First-principles data

We ran transition-state theory on r2SCAN+rVV10 on the reaction SiH2I2 → SiH2I* + I* at a full inhibitor layer of aniline (bound by aniline → C6H6N* + ½ H2; 4.5 per nm²), less one molecule per cell, on clean TiN (100) facet (1.78 nm² surface unit cell, gas-phase pressure of 10 Pa) (remark: not checked against measurements; an unconfirmed saddle; the product can fall back, so it assumes a further step that takes 1 s; with estimated vibrations) and found that its log₁₀ of the net reaction rate per surface site (s⁻¹) at 250 °C, side reactions ignored is -6.6, its log₁₀ of the net reaction rate per surface site (s⁻¹) at 400 °C, side reactions ignored is -8.0 and its log₁₀ of the net reaction rate per surface site (s⁻¹) at 550 °C, side reactions ignored is -8.9.
When a P_Ge center in Ge (defect charge +1, concentration 1e20 cm⁻³, carrier-phonon scattering not included) is calculated with PBEsol (partly with r2SCAN force constants) + T-matrix and Boltzmann transport (remark: the same calculation in r2SCAN missed its lab check on dopants that give free carriers; the host's gap nearly or wholly closes in this functional), the mean phonon relaxation rate due to defect scattering at 0.5 THz is 0.0055 ns⁻¹, the mean phonon relaxation rate due to defect scattering at 1 THz is 0.096 ns⁻¹, the mean phonon relaxation rate due to defect scattering at 1.5 THz is 0.86 ns⁻¹, the mean phonon relaxation rate due to defect scattering at 2 THz is 10 ns⁻¹, the mean phonon relaxation rate due to defect scattering at 3 THz is 35 ns⁻¹ and the mean phonon relaxation rate due to defect scattering at 4 THz is 3.6 ns⁻¹.
We ran ωB97M-V//ωB97X-D3(BJ) on gaseous SeOF (name: fluorooxoselenium) (remark: not checked against measurements) and found that its first vertical ionization energy is 10.05 eV, its adiabatic IP is 9.89 eV, its vertical electron affinity is 1.50 eV and its anion VDE is 1.96 eV.
We ran DFT (r2SCAN) on an N-Ga3 dangling bond near the polar GaN/Si3N4 interfaces (depth 1.0 Å in GaN from interface 2, Si3N4/GaN(000-1), N face, E_F = E_VBM of GaN, chemical potential set by molecular H2) (remark: one site in one model; not checked against measurements) and found that its defect formation energy with the hydrogen-passivated site as the starting structure, charge 0 is 2.28 eV and its defect formation energy with the hydrogen-passivated site as the starting structure, charge -1 is 3.20 eV.
We ran DFT (r2SCAN) on the (-211) twin boundary in monoclinic ZrO2 (remark: a lower structure may exist) and found that its largest interstitial void radius, measured to the nearest nucleus is 2.25 Å.
When Gd-doped wurtzite GaN with Gd on 8.33% of cation sites (fully relaxed, single Ga44Gd4N48 SQS) is calculated with hybrid DFT (HSE06) (remark: the same calculation in r2SCAN+rVV10 missed its lab check), the electronic dielectric constant in the basal plane is 5.30 and the ε_∞ parallel to c is 5.43.
When an O atom (of a hydroxyl; neighbours Ga at 1.91 Å (which has 5 O), Ga at 1.95 Å (5 O); H at 0.978 Å; 0.98 Å from the defect) at interstitial H (charge +1; as a hydroxyl; nearest metals Ga at 2.4 Å, In at 2.5 Å, Ga at 2.5 Å, In at 2.6 Å and In at 3.3 Å) in amorphous In-Ga oxide (In:Ga = 3:1) is calculated with DFT (r2SCAN) (remark: not checked against measurements; a learned potential made the glass; without the cell's charged background, about 0.2 eV higher per unit of positive charge; with the core hole its sign may differ), the initial-state contribution to the O 1s binding energy shift from the average over O atoms in the defect-free film is 0.61 eV and the defect-induced initial-state shift in the O 1s binding energy of the same atom is 1.26 eV.
We ran LC-ωPBE-D3(BJ)/SMD//B3LYP-D4 on the Ge–O bond-breaking reaction in aqueous OH⁻ etching of SiGe oxide, modeled by the GeF3-OSiH3 cluster (plus 3 explicit H2O, etchant conc. 1 M, proceeding associatively) (remark: this method missed its lab check) and found that its G(TS4) − G(separated reactants) for Ge-O cleavage at 25 °C is -88.7 kJ/mol and its free energy of the product complex with respect to the isolated reactants at 25 °C is -107.1 kJ/mol.
When the gas-phase reaction InMe3 + H2S → InMe2(SH) + CH4 is calculated with ωB97M-V//PBE0-D3(BJ) (remark: not checked against measurements), the molar enthalpy of reaction, Δ_rH_m, at 298 K is -123.8 kJ/mol, the ΔG_rxn at 298 K and 1 bar is -121 kJ/mol, the ΔG_rxn at 500 K and 1 bar is -120 kJ/mol and the ΔG_rxn at 700 K and 1 bar is -119 kJ/mol.
We ran DFT (r2SCAN) on an In atom (neighbours O at 2.09, 2.11, 2.16, 2.18 and 2.28 Å; H at 2.44 Å; nearest metal Ga at 3.14 Å; 2.11 Å from the defect) at an O vacancy holding two H (charge +1; as H2; the missing O was bonded to 1 In and 2 Ga; nearest metals Ga at 1.8 Å, In at 2.1 Å, Ga at 3.0 Å, Ga at 3.0 Å and Ga at 3.2 Å) in amorphous In-Ga mixed oxide with a molar In-to-Ga ratio of 1:1 (remark: not checked against measurements; a learned potential made the glass; it may ionize in a larger cell; this method's Ga and In couplings were 30 to 70% too small in two measured radicals; the isotropic part lacks core polarization; this form is never the stable one in HSE06) and found that its Fermi contact term for ¹¹⁵In is 1169 MHz, its ¹¹⁵In hyperfine coupling tensor principal component (smallest in magnitude) is 1128 MHz, its middle eigenvalue of the In-115 hyperfine matrix (ordered by magnitude) is 1133 MHz and its largest-magnitude eigenvalue of the In-115 hyperfine matrix is 1245 MHz.
We ran CCSD(T)//ωB97X-D3(BJ) on the gas-phase dissociative ionization e⁻ + P(tBu)Cl2 → PCl2⁺ + tBu + 2 e⁻ (remark: not checked against measurements) and found that its 0 K thermochemical threshold energy is 11.44 eV.
When Pd single atom + V_Se(top) + V_Se(bottom), nearest pair, in free-standing 1T-HfSe2 monolayer (as adsorbed) is calculated with r2SCAN+rVV10 (remark: this method missed its lab check), the atom-to-midplane distance of the sheet is 1.47 Å.
We ran r2SCAN ΔSCF on HSE06 geometries on an O atom (bonded to 2 Si at 1.62 Å with an angle of 147°; 3.3 Å from the defect's centre; 2.5 Å into the amorphous SiO2 from the Si/SiO2 interface at the channel's upper face) at a Si dangling bond (backed by two Si and one O) with added OH (charge 0; 0.2 Å into the amorphous SiO2 from the Si/SiO2 interface at the channel's upper face) in a stack of HfO2 on Si(001) with an interfacial SiO2 layer (remark: atoms' shifts narrowly missed their lab check; one small model of the interface) and found that its O 1s BE shift vs. the same atom without the defect is 0.15 eV.
When a Hf atom (bonded to 4 I, and to 2 O of the surface) of intact adsorbed HfI4 on SiO2 (amorphous, 4.1 surface OH per nm²) (at a coverage of 0.69/nm²) is calculated with PBEsol ΔSCF on r2SCAN+rVV10 geometries (remark: its lab check passed, but had no case like this; one small patch, and a learned potential made the glass; the surface is metastable, as it has a lower form; its calibration, in a metal, may not carry over; less sure for a transition metal in a compound), the Hf 4f7/2 BE (vs. E_vac of the adsorbate-free surface, one-point calibration to experiment) is 21.92 eV.
When one Kr atom in organosilicate glass (SiCOH) with 25% of the bridging O atoms replaced by CH2 (Si32C16O48H32 supercell) is calculated with r2SCAN on r2SCAN+rVV10 geometries (remark: not checked against measurements; the glass is a bond-switching model), the median of E_TS − E_gas for permeation over 5 cells (TS: highest point of the easiest path through the glass, gas: free-gas reference state) is 1.18 eV and the energy barrier for diffusion along the easiest path through the glass (highest point minus lowest-energy site, median of 5 supercells) is 1.22 eV.
When tetragonal (P42/nmc) ZrO2 with Sr on 9.38% of the cation sites and compensating vacancies on 4.69% of the O sites (stress-free, one quasi-random Zr29Sr3O61 cell) is calculated with DFT (r2SCAN) (remark: the same calculation in r2SCAN+rVV10 missed its lab check; the tetragonal cell is distorted, and is tetragonal only on average; nearer to cubic than to tetragonal), the energy above the polar orthorhombic phase (Pca2_1) is -69.5 meV per formula unit.
When an O atom (bonded to 4 In at 2.13 to 2.26 Å) in amorphous In-Zn mixed oxide with a molar In-to-Zn ratio of 2:1 (sample 2, generated by quenching, no defect introduced) is calculated with LAK on r2SCAN geometries (remark: such values missed their lab check; a learned potential made the glass), the nuclear quadrupole coupling constant C_Q of ¹⁷O is 4.06 MHz.
We ran r2SCAN on r2SCAN+rVV10 geometries on a surface Ti atom (bonded to 8 Si, and to C of the adsorbate; 0.1 Å above the adsorbate-free surface's top heavy atom) beside intact adsorbed HfCp(NMe2)3 on pristine (001) facet of C54-type TiSi2 (at a coverage of 0.64/nm²) (remark: the thin slab distorts; the surface is metastable, as it has a lower form; partly dissociated, with a bond stretched by over 18%) and found that its ground-state QTAIM charge of Ti is 1.30 e and its final-state Bader charge of Ti, including the core-hole charge is 0.91 e.
We ran PBE0-D3(BJ)//ωB97X-D3(BJ) on the gas-phase dissociative ionization e⁻ + Ta(NtBu)(OH)2 → Ta(NtBu)(OH)⁺ + OH + 2 e⁻ (remark: not checked against measurements) and found that its 0 K thermochemical threshold energy is 11.93 eV.
When gaseous IrI2⁻ (triplet, anion of: iridium diiodide) is calculated with ωB97M-V//ωB97X-D3(BJ) (remark: the singlet is spin-contaminated, so the true gap is probably about twice this), the E(singlet) − E(triplet) is 0.40 eV.
When gaseous WOS⁺ (doublet, cation of: oxosulfidotungsten) is calculated with ωB97X-D3(BJ), the energy of zero-point vibrations is 0.126 eV.
We ran PBE0-D3(BJ) on r2SCAN+rVV10 geometries on the reaction Si-O + H2 → Si-H + H-O of one molecule with one Si-O bond in amorphous Si36O75H6 cell representing SiO2 with one OH per six silicon atoms (one representative site, d(Si–O) = 1.61 Å, ∠Si–O–Si = 157°, attacked Si bound to 4 O, leaving O to 2 Si) (remark: barely checked against measurements; the glass is a bond-switching model; probably about 0.2 eV too low, to judge by coupled cluster on molecules) and found that its E(TS) − E(free molecule) − E(empty glass) is 2.58 eV and its E_act with respect to the molecule's most favorable state next to the bond is 2.24 eV.
We ran rev-vdW-DF2 on r2SCAN+rVV10 geometries on the reaction Si-C + H2S → Si-SH + H-C of one molecule with one Si-C bond in amorphous hydrogenated silicon carbonitride (a-SiCN:H) containing 39 at.% hydrogen (Si36N22C28H54 model) (3 typical bonds, averaged) (remark: barely checked against measurements; the glass is a bond-switching model; probably about 0.2 eV too low, to judge by coupled cluster on molecules; many such bonds gave no path) and found that its E(TS) − E(free molecule) − E(empty glass) is 2.52 eV and its E_act with respect to the molecule's most favorable state next to the bond is 2.05 eV.
We ran RPBE//rev-vdW-DF2 on MoOBr adsorbate on the silicon-terminated (112) face of tetragonal-phase MoSi2 (remark: the same calculation in rev-vdW-DF2 missed its lab check on binding energies) and found that its Gibbs free energy change on adsorption (harmonic) at 200 °C and 10 Pa is -3.11 eV, its Gibbs free energy change on adsorption (harmonic) at 300 °C and 10 Pa is -2.81 eV and its Gibbs free energy change on adsorption (harmonic) at 400 °C and 10 Pa is -2.52 eV.